First-principles data

We ran r2SCAN on MgAu2Zn3 (#71) and found that its real part of the dielectric function at 633 nm is -13 and its optical dielectric constant (imaginary part, 633 nm) is 21.
We ran r2SCAN on Pt2SbS4 (#88) and found that its real part of the dielectric function at 633 nm is 17 and its optical dielectric constant (imaginary part, 633 nm) is 6.3.
We ran r2SCAN on Y3AuO (#63) and found that its real part of the dielectric function at 633 nm is -2.8 and its optical dielectric constant (imaginary part, 633 nm) is 14.
We ran r²SCAN+rVV10 on CeYbSe3 (#63) and found that its real part of the dielectric function at 633 nm is 8.3 and its optical dielectric constant (imaginary part, 633 nm) is 4.9.
When TiNi4Zn3 (#51) is calculated with r2SCAN, the real part of the dielectric function at 633 nm is 2.7 and the optical dielectric constant (imaginary part, 633 nm) is 24.
When Sr2Pd6AuSb (#12) is calculated with r2SCAN, the real part of the dielectric function at 633 nm is -2.3 and the optical dielectric constant (imaginary part, 633 nm) is 20.
When parkerite-type Ni3Bi2Se2 is calculated with r2SCAN, the real part of the dielectric function at 633 nm is 0.06 and the optical dielectric constant (imaginary part, 633 nm) is 19.
We ran r2SCAN on Mg2Pd3P2 (C2/m) and found that its real part of the dielectric function at 633 nm is -0.70 and its optical dielectric constant (imaginary part, 633 nm) is 14.
When YMn7O12 (Im-3) is calculated with r²SCAN+U, the real part of the dielectric function at 633 nm is 0.99 and the optical dielectric constant (imaginary part, 633 nm) is 1.2.
We ran r2SCAN on La4Cu2O (#139) and found that its real part of the dielectric function at 633 nm is -3.2 and its optical dielectric constant (imaginary part, 633 nm) is 17.
When Ru4AlSi3 (I4/mmm) is calculated with r2SCAN, the real part of the dielectric function at 633 nm is 8.8 and the optical dielectric constant (imaginary part, 633 nm) is 7.0.
When La2AuAl3 (Fmmm) is calculated with r2SCAN, the real part of the dielectric function at 633 nm is 0.23 and the optical dielectric constant (imaginary part, 633 nm) is 16.